Computed values

Calculations on Mg on Li's site in Li3BS3 (space group Pnma) (site 4c at 0.0 0.25 0.05, in the growth that favours it most) with r2SCAN with HSE06 band edges (remark: further charges may be stable) yield a defect formation energy at mid-gap of 0.97 eV. Calculations on Mg substituting for Cu in CuInZrSe₃ (space group Cmcm) (defect formation energy minimized over growth conditions) with r2SCAN with HSE06 band edges yield a defect formation energy at mid-gap of 0.53 eV.